ordered Hg0.25Zn0.75S (P3m1) / HSE / electron effective mass 0.18 m0
Cd2Zn3Se5 (I-4m2) / GGA-PBEsol / electron effective mass 0.07 m0
ordered W0.25Mo0.75Se2 (P-6m2), -3% biaxial strain in (0001), no Poisson relaxation / rev-vdW-DF2 / electron effective mass 0.44 m0
ZrSi5C6 (P-4m2) / r²SCAN / electron effective mass 0.89 m0
CH8N4O4Te (P-1) / r2SCAN+D3(BJ) / electron effective mass 1.00 m0
PbCd2SeTe2 (Cm) / WC / electron effective mass 0.33 m0
ordered Cs0.5Rb0.5HCl2 (I422), pressure: 0.5 GPa / GGA-PBEsol / electron effective mass 0.42 m0
TiSOCl6 (P-1), ε_biax = -3% in the (001) plane / SOGGA11 / electron effective mass 3.25 m0
NiO (R-3m), +0.75% uniaxial strain along [1-100] / TM (remark: doubtful) / electron effective mass 0.99 m0
As2SSe2 (C2/m), at 2 GPa / rMS-RPBEl / electron effective mass 0.14 m0
ordered MgBe2Se1.5Te1.5 (P3m1) / rSCAN / electron effective mass 0.38 m0
Sr2CaSn3O9 (Pm) / GGA-PBEsol / electron effective mass 0.41 m0
NbScBa2O6 (Amm2), ε_biax = -4.5% in the (010) plane / WC / electron effective mass 0.82 m0
AuCl3 (P21/c), +0.5% biaxial strain in the (001) plane / LDA / electron effective mass 2.41 m0
Ge2ZrSnO6 (P4/mmm) / LAK / electron effective mass 0.33 m0
TiPbAs2O8 (C2/m) / GGA-PBEsol / electron effective mass 1.10 m0
ordered Al0.75In0.25SF (P3m1) / HSE06+D3 / electron effective mass 0.34 m0
C20H14N2 (P-1) / LDA / electron effective mass 3.50 m0
AuAgLi8Br6 (Immm) / r²SCAN / electron effective mass 0.21 m0
Ba2SeH2 (I4/mmm), +1.6% strain along the [100] axis, no transverse cell relaxation / WC / electron effective mass 0.43 m0
Zn3SSe2 (P3m1) / HSE / electron effective mass 0.16 m0
scheelite-type VYO4, -1.5% axial strain in the [001] direction / GGA-PBEsol (remark: doubtful) / electron effective mass 3.01 m0
Y2O2Te (I4/mmm), +2% biaxial strain in (110), no Poisson relaxation / rSCAN (remark: doubtful) / electron effective mass 1.58 m0
GeBi2Sb2Se7 (P3m1) / r2SCAN+rVV10 / electron effective mass 0.16 m0